α-Al2O3, C-for-Al substitution next to a La-for-Al substitution, charge -2, C1 symmetry, local vibrational mode: the 2nd highest of 2, mainly a stretch of O-C by RPBE at r2SCAN's lattice (remark: its lab check passed, but had no case like this) → harmonic wavenumber ν̃ 935 cm-1
Ge(111), with one Cl on each top Ge atom, after adsorbing 21.7 O per nm², reaction H2O(g) → O(surface) + H2(g), 1.25 nm² cell by HSE06//r2SCAN+rVV10 (remark: r2SCAN+rVV10 missed its lab check on metals; a rebuilt layer, which a real surface needn't reach) → mean ΔE_rxn from zero up to this coverage 0.24 eV
gas-phase ligand-exchange reaction Co(CH2CHCH2)(CO)3 + Al(C2H5)3 → Co(C2H5)(CO)3 + Al(CH2CHCH2)(C2H5)2 by ωB97M-V//ωB97X-D3(BJ) → Eckart tunneling coefficient of the highest-lying transition state at 100 °C 1, Eckart tunneling coefficient of the highest-lying transition state at 200 °C 1, Eckart tunneling coefficient of the highest-lying transition state at 300 °C 1, Eckart tunneling coefficient of the highest-lying transition state at 400 °C 1
amorphous LaAlO3, reaction La-O + H2 → La-H + H-O of one molecule with one La-O bond, at one 2.22 Å bond picked for a low product, with the attacked La bonded to 6 O, and the leaving O to 3 La at angles of 118° and 127° to the bond by transition-state theory on r2SCAN+rVV10 (remark: not checked against measurements; a learned potential made the glass; the attacked bond doesn't fully break; no tunnelling or back reaction) → log₁₀ A (pre-exponential factor A in s⁻¹, with zero-point correction, 25 °C) 13.7, log₁₀ A (pre-exponential factor A in s⁻¹, with zero-point correction, 400 °C) 13.1, log₁₀ A (pre-exponential factor A in s⁻¹, with zero-point correction, 900 °C) 12.9
interstitial H near SiO2 on polar Al0.25Ga0.75N faces, a-SiO2, 1.0 Å from interface 1 on metal-polar Al0.25Ga0.75N(0001), 1 O neighbours for q = +1, 1 Ga neighbours for q = -1 by HSE06 (remark: one site in one model; the H stays a proton, with its electrons on the stack's own atoms; this method missed its lab check) → isotropic HFCC (69Ga) of the atom with the largest spin population, charge state 0 3883.9 MHz
amorphous In-Zn-O with In:Zn = 1:2, Zn atom (bonded to 4 O; 3.69 Å from the defect) at interstitial H (charge -1; as a hydroxyl; nearest metals Zn at 2.2 Å, Zn at 2.5 Å, Zn at 2.6 Å, In at 2.8 Å and In at 2.9 Å) by r2SCAN (remark: not checked against measurements; a learned potential made the glass; it may ionize in a larger cell; metals trap two of the electrons, and in HSE06 such forms are almost never as stable as charge +1; without the cell's charged background, about 0.2 eV higher per unit of positive charge; with the core hole its sign may differ) → initial-state contribution to the Zn 1s binding energy shift from the average over Zn atoms in the defect-free film 0.00 eV, Zn 1s binding energy shift in the initial-state approximation, relative to the same atom without the defect -0.27 eV
baddeleyite-type HfO2, Nb-for-Hf substitution next to an Y-for-Hf substitution, charge -1, spin 1/2, about C1 symmetry, nucleus: O with 3 Hf at 2.10 to 2.28 Å and 1 Nb at 2.22 Å, 2.22 Å from the atom with the most spin by PBEsol on HSE06 geometries (remark: the sign means little, as η is near 1) → e²qQ/h for ¹⁷O 1.00 MHz
amorphous oxide with a metal composition of In:Ga:Zn = 2:1:2, O atom (bonded to 1 Ga and 3 Zn; 3.21 Å from the defect) at interstitial H (charge +1; as a hydroxyl; nearest metals Ga at 2.4 Å, Zn at 2.4 Å, Ga at 2.9 Å, Zn at 3.0 Å and In at 3.3 Å) by r2SCAN (remark: not checked against measurements; a learned potential made the glass; without the cell's charged background, about 0.2 eV higher per unit of positive charge; with the core hole its sign may differ) → initial-state contribution to the O 1s binding energy shift from the average over O atoms in the defect-free film 0.47 eV, O 1s binding energy shift in the initial-state approximation, relative to the same atom without the defect -0.02 eV
gas-phase dissociative ionization e⁻ + GeMe3(NiPr2) → GeMe3 + NiPr2⁺ (rearranged) + 2 e⁻ by PBE0-D3(BJ)//ωB97X-D3(BJ) (remark: not checked against measurements) → thermodynamic energy threshold E_thr at 0 K 7.60 eV
ZnSe, vacancy on the Zn sublattice next to a vacancy on the Zn sublattice, charge -2, atom: Se with 3 Zn at 2.38 to 2.41 Å, 2.3 Å from the defect by r2SCAN → ground-state partial charge on selenium from Bader analysis -0.75 e, Bader charge difference Δq of Se (defective minus pristine crystal) 0.05 e
θ-TaN(0001), with a full layer of NH in the places of the next N, Ta atom (in Cl3H2NTa; bonded to N and 3 Cl, and to N of the surface) of the adsorbed product of the step N-TaCl4* + NH2 → N-TaCl3(NH2)* + Cl (earlier: TaCl5 binds at N-H and loses Cl as HCl), coverage 1.12 per nm² by r2SCAN ΔSCF on r2SCAN+rVV10 geometries (remark: not checked against measurements; an idealized termination; the slab is probably too thin, so it may be 0.4 eV off; the product may have lower forms; less sure for a transition metal in a compound) → Ta 4f7/2 BE shift from Ta with 5 bonded Cl neighbors in TaCl5 vapor (WF of the adsorbate-free surface added) -6.19 eV, Ta 4f7/2 binding-energy shift excluding final-state relaxation, with the pre-adsorption surface work function added (reference: Ta bonded to 5 Cl in gas-phase TaCl5) -3.23 eV, final-state (FS) term of the Ta 4f7/2 CLS (ref. Ta bound to 5 Cl in TaCl5 gas, adsorbate-free surface WF added) -2.96 eV
OH on fluorinated hex-La2O3(0001), 15.0 F per nm², molecularly adsorbed at 0.83 per nm² by HSE06-D3//r2SCAN+rVV10 (remark: not checked against measurements; one of several forms of this termination; the surface is metastable, as it has a lower form; a bond of the surface opens) → adsorption energy, defined as E(adsorbate/surface) − E(surface) − E(free adsorbate) -1.33 eV
tetragonal SrTiO3 (I4/mcm), Al on Ti's site next to Nb on Ti's site, charge 0, atom: O with 1 Al at 1.92 Å, 1 Nb at 1.96 Å and 4 Sr at 2.74 to 2.82 Å, 1.9 Å from the defect by HSE06 ΔSCF on r2SCAN geometries (remark: such values missed their lab check) → O 1s binding energy shift with respect to the corresponding site in the pristine bulk 0.29 eV, O 1s BE shift referenced to the mean over O sites in the pristine host 0.30 eV
encounter complex in the gas-phase protolytic reaction of AlFI2 with HI yielding AlI3 and HF, multiplicity: singlet by r2SCAN-D4//ωB97X-D3(BJ) (remark: not checked against measurements) → relative enthalpy ΔH at 298 K (isolated reactants taken as zero) -30.9 kJ mol⁻¹
aqueous conversion of [Cu(C4H2O4)(H2O)2]⁻ (T-shaped, singlet, ligand bound by 1 carboxyl O) to [Cu(C4H3O4)(OH)]⁻ (linear, singlet, ligand bound by 1 carboxyl O, protonated at carboxyl O), balanced by liquid water; ligand, in any protonation state: maleate by ωB97M-V/SMD//B3LYP-D4 with no outer waters (remark: not checked against measurements) → Gibbs energy change under standard-state conditions at 25 °C 1.0 kJ mol⁻¹
amorphous oxide with a metal composition of In:Ga:Zn = 2:1:1, O atom (neighbours Zn at 2.09 Å (which has 4 O), In at 2.11 Å (5 O), Zn at 2.27 Å (5 O), In at 2.28 Å (6 O)), defect-free, melt-quenched sample 5, broadened by 1 eV, energy scale aligned to the experimental peak of ZnO by r2SCAN with a full core hole (remark: not checked against measurements; a learned potential made the glass) → σ_peak (O K-edge absorption, 1st of 2 peaks) 1.05 Mb, O K-edge XANES peak height (absolute cross section, 2nd of 2 peaks) 0.70 Mb
HfZrO4 (Pc), C on O's site next to La on Zr's site, polar orthorhombic phase, Hf and Zr in alternate (001) planes, charge 0, spin 1/2, on the O site with 1 Hf and 2 Zr at a mean 2.11 Å, about C1 symmetry, nucleus: La with 7 O at 2.33 to 2.97 Å and 1 C at 2.53 Å, part of the defect, 2.53 Å from the atom with the most spin by HSE06 → atomic spin population (Voronoi partitioning) 0.022 electrons, PAW-sphere p spin population of the atom 0.001 electrons, d-orbital spin population in the atom's PAW sphere 0.008 electrons, f-electron spin density integrated over the atomic PAW sphere 0.004 electrons
cubic Y2O3, Zn-for-Y substitution, Y site type: 6 × O at mean 2.28 Å, spin polarization 0 μB at q = -1 and 1 μB at q = -2 by r2SCAN (remark: it has rearranged away from the named sites; one charge is never the lowest (negative U); one charge would lose its carrier to a band) → generalised configuration coordinate offset ΔQ between the -1 and -2 charge states 8.28 amu^½ Å, ΔR_max between charge states -1 and -2 0.96 Å
an extra Ga atom in amorphous W39Si23N38, relaxed from the largest voids, mean over sites by r2SCAN (remark: not checked against measurements; a learned potential made the glass; the glass settled further at some sites) → insertion energy relative to bulk Ga 0.10 eV
gaseous Ga(allyl)2, name: bis(allyl)gallium by G0W0@ωB97X-D3(BJ)//ωB97X-D3(BJ) (remark: not checked against measurements) → ionisation energy of occupied level 19, counted from the highest, degenerate levels grouped 25.4 eV, ionisation energy of occupied level 20, counted from the highest, degenerate levels grouped 25.5 eV
splitting of surface-bound CH3CH2I into surface-bound C2H5 and I on the molybdenum (110) surface already carrying 2.3 cyclopentadienyl ligands per square nanometer, slab cell with a surface area of 1.75 nm² by rev-vdW-DF2 → d(C–I) at the transition state for the bond being cleaved 2.68 Å, magnitude of the imaginary frequency at the transition state in the rigid-slab approximation 85 cm-1, q_Bader(ads) at the TS -0.40 e, ZPE correction to the forward barrier -0.04 eV
amorphous In-Zn oxide (In:Zn = 2:1), O atom (bonded to 3 In; to 3 In and 1 Zn without the defect; 2.39 Å from the defect) at interstitial H (charge -1; as H on metal; nearest metals In at 1.7 Å, Zn at 1.8 Å, In at 2.1 Å, In at 3.3 Å and In at 3.4 Å) by r2SCAN (remark: such values missed their lab check; a learned potential made the glass; usually not the lowest form at this charge) → ¹⁷O C_Q 5.47 MHz, η (EFG) 0.32
HF* → F* + H* on Al-terminated Al3Ti(110) with 15.0 F/nm² preadsorbed, slab cell with a surface area of 1.4 nm² by RPBE//rev-vdW-DF2 (remark: the layer has a lower arrangement that the search missed; the barrier may be too high, as the path starts above the reactants' lowest state; the surface itself rearranges; counts from the reactant's rearranged layer; the top may be too high, as its layer is in a higher form than the reactant's; may include a further rebuilding of the surface; a lower path, on which other bonds change too, may exist; the saddle is mainly another motion than the bond's breaking) → apparent activation energy relative to the gas-phase reactant 2.00 eV, transition-state energy relative to that on the clean surface, both referenced to the gas phase 1.84 eV
Pca2₁ HfO2 with Ca on 3.12% and Nb on 6.25% of the cation sites, σ = 0, one Hf29Nb2CaO64 SQS supercell, coherent polarization reversal with polar/spacer layer exchange by PBEsol (remark: the same calculation in r2SCAN+rVV10 missed its lab check; another path to the same state is lower; real films switch at far lower fields) → homogeneous-switching coercive field from the path's steepest slope, forward 14.9 MV/cm, backward intrinsic coercive field (maximum-slope estimate from the switching path) 13.7 MV/cm
amorphous Ga-Zn-O with Ga:Zn = 1:1, O atom (bonded to 1 Ga and 2 Zn; 3.81 Å from the defect) at interstitial H (charge -1; as a hydroxyl; nearest metals Zn at 2.4 Å, Ga at 2.4 Å, Zn at 2.4 Å, Zn at 2.6 Å and Ga at 3.2 Å) by HSE06 on r2SCAN geometries (remark: such values missed their lab check; a learned potential made the glass; metals trap two of the electrons; includes a lasting rearrangement of the glass; the sign means little, as η is near 1) → ¹⁷O C_Q 5.28 MHz
ferroelectric LiTaO3 (No. 161), Ag interstitial by r2SCAN with HSE06 band edges (remark: a lower state may be missing; a further charge may be stable) → lower limit of the stable charge states 0.00 e
HfSiO4 (No. 141), Fe-for-Hf substitution, charge -1, spin 5/2, about D2d symmetry, nucleus: O with 1 Si at 1.62 Å, 1 Fe at 2.07 Å and 1 Hf at 2.23 Å, 2.07 Å from the atom with the most spin, mean of 4 alike by r2SCAN on HSE06 geometries (remark: in a test radical the isotropic part was over 25% off the all-electron value) → isotropic ¹⁷O HFCC -16.0 MHz, anisotropic ¹⁷O hyperfine coupling constant b (A∥ = a + 2b) -2.33 MHz
polar Pca2₁ phase of HfO2 with 6.25 cat.% Y and compensating vacancies on 1.56% of O sites, biaxially strained (+2%) (001) film, single Hf30Y2O63 SQS, coherent polarization reversal, O-crossing path through Pbcm (cation planes traversed) by r2SCAN (remark: the same calculation in r2SCAN+rVV10 missed its lab check; real films switch at far lower fields) → homogeneous-switching coercive field from the path's steepest slope, forward 18.7 MV/cm, backward intrinsic coercive field (maximum-slope estimate from the switching path) 18.3 MV/cm
amorphous In-Ga-O with In:Ga = 1:1, O atom (bonded to 1 In and 3 Ga; 2.63 Å from the defect) at an O vacancy holding one H (charge +1; as H on metal; the missing O was bonded to 2 In and 2 Ga; nearest metals Ga at 2.1 Å, In at 2.2 Å, Ga at 2.4 Å, In at 2.9 Å and In at 3.4 Å) by LAK on r2SCAN geometries (remark: such values missed their lab check; a learned potential made the glass; the structure isn't a minimum in HSE06) → ¹⁷O C_Q 2.21 MHz
ZnO, Ga-for-Zn substitution next to a vacancy on the Zn sublattice, total magnetic moment 1 μB for q = 0 and 0 μB for q = -1 by HSE06 → transition level ε(0/-1) measured from the VBM 0.80 eV, transition level ε(0/-1) measured down from the CBM 1.74 eV
monoclinic ZrO2, Ge-for-Zr substitution next to a N-for-O substitution, charge state +1, 3-fold coordinated O site, C1 symmetry by HSE06 at r2SCAN's lattice → length of the defect's N-O bond 1.463 Å
Nb_1 on clean AlN(10-10) by transition-state theory on r2SCAN+rVV10 (remark: this method missed its lab check on barriers; assumes that the spin changes freely along the path; functionals disagree on its spin) → single-path hopping rate in the second most favourable direction at 25 °C 1.4e-24 s⁻¹, single-path hopping rate in the second most favourable direction at 100 °C 3.9e-17 s⁻¹, single-path hopping rate in the second most favourable direction at 250 °C 1.2e-08 s⁻¹, single-path hopping rate in the second most favourable direction at 400 °C 0.00062 s⁻¹